First-principles data

[BEEF-vdW] HfZr2TiSe8 (C2/m) (remark: doubtful: it includes the strain energy of another functional's geometry): formation enthalpy = -1.25 eV/atom
[r2SCAN meta-GGA] Hf3Zr3AuSb2 (P-62m), (10-10) surface, 20.0 Å film: density of states within about 0.2 eV of the Fermi energy = 0.820 states/eV per atom
[HSE06 hybrid DFT] YScAg4 (Cmmm), neutral scandium antisite on the silver site (next to 5 Ag, 3 Sc and 2 Y), vs. pure elements, 36 atoms/cell (remark: doubtful: it includes the strain energy of another functional's geometry): defect formation enthalpy ΔHf = 1.34 eV
[WC] double perovskite La2NiTiO6 (010), d_slab = 11.1 Å (remark: doubtful: it includes the strain energy of another functional's geometry): surface energy per unit area = 1.32 J m-2
[r2SCAN meta-GGA] Ga20SnP15Sb6 (Cm): a = 6.974 angstrom, unit-cell parameter b = 12.06 angstrom, lattice constant c = 23.03 angstrom
[HSE06 hybrid DFT] V2MoPd, (110) slab, thickness t ≈ 11 Å: calculated band-gap energy = 0.00 eV
[LAK] ZrTi4NbN6 (P2/m), neutral titanium vacancy defect (site 1 of 2), vs. pure elements, 24 atoms/cell (remark: doubtful: it includes the strain energy of another functional's geometry): defect formation enthalpy ΔHf = 1.74 eV
[WC] Cu4Zn3 (I4/mmm), neutral copper vacancy defect (next to 8 Cu and 6 Zn), 35 atoms/cell: density of states within about 0.4 eV of the Fermi energy = 0.276 states/eV per atom
[HSE06 hybrid DFT] NbV3O8 (Pm), neutral vanadium vacancy defect (site 1 of 3), vs. pure elements, 24 atoms/cell (remark: doubtful: it includes the strain energy of another functional's geometry): defect formation enthalpy ΔHf = 5.30 eV
[MACE-MPA-0 (machine-learned potential)] Y5NiSe4 (I4/m): GH = 37.78 GPa, aggregate Young's modulus Y (VRH) = 94.76 GPa, c11 = 123.0 GPa, c12 = 36.72 GPa, c13 = 25.61 GPa, c33 = 157.9 GPa
[r2SCAN meta-GGA] cubic PdSe2: a = 6.237 angstrom, D_calc = 7.236 g/cc, avg. NN distance rNN = 2.468 angstrom, minimum atomic pair distance r_min = 2.393 angstrom; vs experiment: PdSe2 (distorted pyrite-type orthorhombic, Pbca): density = 6.77 g/cm³
[HSE06 hybrid DFT] BaScAs (P4/nmm), substitutional lead on the arsenic site, sublattice concentration 1/8: energy of substitution = 1.94 eV
[DFT (PBEsol)] MgPb2SnSe4 (C2/m): formation enthalpy = -0.67 eV/atom
[PET-OMat-S (machine-learned potential)] Fe7CoB4 (Amm2), substitutional copper on the iron site (site 2 of 5), sublattice concentration 1/21: energy of substitution = 1.06 eV
[r2SCAN meta-GGA] Pb5Sn2Se7 (010) (C2/m), d_slab = 13.4 Å: valence band maximum below the vacuum level = 4.39 eV
[MEAM (force field)] FeCoNi4 (110) (Pmm2), d_slab = 6.0 Å: surface energy per unit area = 1.76 J m-2